Computed values

[BEEF-vdW] Bi2Sb4As3Se3 (space group P-1): electronic DOS in a window of about ±0.4 eV centered on the Fermi energy = 0.464 states/eV per atom
[r2SCAN meta-GGA] Ti3Mo2 (space group R-3m): electron-phonon resistivity at 300 K = 55.7 μΩ cm
[PET-OMAD-S (machine-learned potential)] YMoN3 (space group Cmcm): volume per atom = 13.3 A^3/atom
[r2SCAN meta-GGA] Ge5C (space group P2_1), +1.5% uniaxial strain along [010]: electronic DOS in a window of about ±0.4 eV centered on the Fermi energy = 0.234 states/eV per atom, uniaxial normal stress (compression negative) = 0.207 GPa
[r2SCAN+D3(BJ)] IBr3 (space group P-1) (remark: without LO-TO splitting): highest optical phonon frequency at Γ = 226 cm^-1
[WC] SrCaO2 (space group R-3m): theoretical VBM–CBM gap = 3.30 eV
[r2SCAN meta-GGA] PbGaAlTe4 (space group P4/nbm): theoretical minimum vertical band gap = 0.887 eV
[r2SCAN meta-GGA] ZrInSn (space group Cmcm): enthalpy of formation = -0.42 eV atom⁻¹